We ran DFT-r2SCAN on 193Ir Mössbauer spectroscopy of LaIrCuIn5 (Imm2) and found that its isomer shift at Ir nuclei with respect to a metallic Ir absorber is -0.20 mm/s.

We ran DFT-r2SCAN on 193Ir Mössbauer spectroscopy of Yb3Ir4Ge13 (Pm-3n) and found that its isomer shift at Ir nuclei with respect to a metallic Ir absorber is -0.09 mm/s.

When 193Ir Mössbauer spectroscopy of ScRhIrZn (F-43m) is calculated with DFT-r2SCAN, the isomer shift at Ir nuclei with respect to a metallic Ir absorber is 0.00 mm/s and the electric quadrupole splitting at the iridium nucleus is 0.00 mm/s.

We ran DFT-r2SCAN on 193Ir Mössbauer spectroscopy of Ni7IrPt4 (P-3m1) and found that its isomer shift at Ir nuclei with respect to a metallic Ir absorber is 0.70 mm/s.

When 193Ir Mössbauer spectroscopy of NiIrCu2 (P4mm) is calculated with DFT-r2SCAN, the isomer shift at Ir nuclei with respect to a metallic Ir absorber is 0.40 mm/s.

When 193Ir Mössbauer spectroscopy of IrSbS (Pca2_1) is calculated with DFT-r2SCAN, the isomer shift at Ir nuclei with respect to a metallic Ir absorber is -0.72 mm/s.

We ran DFT-r2SCAN on 193Ir Mössbauer spectroscopy of LaIrCN (P4/nmm) and found that its isomer shift at Ir nuclei with respect to a metallic Ir absorber is -0.70 mm/s.

We ran DFT-r2SCAN on 193Ir Mössbauer spectroscopy of Mg8IrAg2 (Immm) and found that its isomer shift at Ir nuclei with respect to a metallic Ir absorber is 0.08 mm/s.

When 193Ir Mössbauer spectroscopy of Y2Ir3Zn (R-3m) is calculated with DFT-r2SCAN, the isomer shift at Ir nuclei with respect to a metallic Ir absorber is 0.69 mm/s.

When 193Ir Mössbauer spectroscopy of AuIrBr4 (C2/c) is calculated with r2SCAN+rVV10, the isomer shift at Ir nuclei with respect to a metallic Ir absorber is -1.75 mm/s.

When the 193Ir Mössbauer spectrum of La3Mg3Ir (Fd-3m) is calculated with DFT-r2SCAN, the isomer shift at Ir nuclei with respect to a metallic Ir absorber is 3.81 mm/s.

We ran DFT-r2SCAN on 193Ir Mössbauer spectroscopy of FeNiRhIr (Pmm2) and found that its isomer shift at Ir nuclei with respect to a metallic Ir absorber is 0.70 mm/s.

When 193Ir Mössbauer spectroscopy of MgIrGa (I2_12_12_1) is calculated with DFT-r2SCAN, the isomer shift at Ir nuclei with respect to a metallic Ir absorber is -0.28 mm/s.

We ran DFT-r2SCAN on 193Ir Mössbauer spectroscopy of Ca2MnIr2 (Immm) and found that its isomer shift at Ir nuclei with respect to a metallic Ir absorber is 1.89 mm/s.

We ran DFT-r2SCAN on 193Ir Mössbauer spectroscopy of Ce2Ir2Pb (P4/mbm) and found that its isomer shift at Ir nuclei with respect to a metallic Ir absorber is 2.02 mm/s.

When 193Ir Mössbauer spectroscopy of Mn2IrSi (F-43m) is calculated with DFT-r2SCAN, the isomer shift at Ir nuclei with respect to a metallic Ir absorber is 0.21 mm/s.

When 193Ir Mössbauer spectroscopy of IrInSn2 (Cmcm) is calculated with DFT-r2SCAN, the isomer shift at Ir nuclei with respect to a metallic Ir absorber is -0.67 mm/s.

When 193Ir Mössbauer spectroscopy of Y6Ir2AuTe3 (C2/m) is calculated with r2SCAN+rVV10, the isomer shift at Ir nuclei with respect to a metallic Ir absorber is 3.34 mm/s.

We ran DFT-r2SCAN on 193Ir Mössbauer spectroscopy of Ba3ZnIr2O9 (P6_3/mmc) and found that its isomer shift at Ir nuclei with respect to a metallic Ir absorber is -0.09 mm/s.

When the 193Ir Mössbauer spectrum of Rh6IrPt5 (Immm) is calculated with DFT-r2SCAN, the isomer shift at Ir nuclei with respect to a metallic Ir absorber is 0.27 mm/s.

We ran r2SCAN+rVV10 on 193Ir Mössbauer spectroscopy of BaRhIrSb2 (I-4m2) and found that its isomer shift at Ir nuclei with respect to a metallic Ir absorber is -0.82 mm/s.

We ran DFT-r2SCAN on 193Ir Mössbauer spectroscopy of Rh2IrAl3 (P4/mmm) and found that its isomer shift at Ir nuclei with respect to a metallic Ir absorber is -0.50 mm/s.

When 193Ir Mössbauer spectroscopy of ScRh6Ir (Fm-3m) is calculated with DFT-r2SCAN, the isomer shift at Ir nuclei with respect to a metallic Ir absorber is 0.68 mm/s and the electric quadrupole splitting at the iridium nucleus is 0.00 mm/s.

We ran DFT-r2SCAN on 193Ir Mössbauer spectroscopy of Rb3NaIrO6 (R-3c) and found that its isomer shift at Ir nuclei with respect to a metallic Ir absorber is 2.48 mm/s.

We ran DFT-r2SCAN on the 193Ir Mössbauer spectrum of LaIrC2 (Cc) and found that its isomer shift at Ir nuclei with respect to a metallic Ir absorber is 0.46 mm/s.

When the 193Ir Mössbauer spectrum of IrPtCu2 (R-3m) is calculated with DFT-r2SCAN, the isomer shift at Ir nuclei with respect to a metallic Ir absorber is 0.32 mm/s.

When the 193Ir Mössbauer spectrum of InIrSe3 (R-3) is calculated with DFT-r2SCAN, the isomer shift at Ir nuclei with respect to a metallic Ir absorber is -0.98 mm/s.

We ran DFT-r2SCAN on 193Ir Mössbauer spectroscopy of Eu3Ir2H12 (P-3m1) and found that its isomer shift at Ir nuclei with respect to a metallic Ir absorber is 0.55 mm/s.

We ran DFT-r2SCAN on 193Ir Mössbauer spectroscopy of La4IrGe (C2/c) and found that its isomer shift at Ir nuclei with respect to a metallic Ir absorber is 2.27 mm/s.

We ran DFT-r2SCAN on 193Ir Mössbauer spectroscopy of Mg4IrCu2 (R-3m) and found that its isomer shift at Ir nuclei with respect to a metallic Ir absorber is 0.27 mm/s.

We ran DFT-r2SCAN on 193Ir Mössbauer spectroscopy of Sr2IrZn2 (C2/m) and found that its isomer shift at Ir nuclei with respect to a metallic Ir absorber is 1.39 mm/s.

We ran DFT-r2SCAN on the 193Ir Mössbauer spectrum of K3IrO4 (I4/mmm) and found that its isomer shift at Ir nuclei with respect to a metallic Ir absorber is 2.85 mm/s.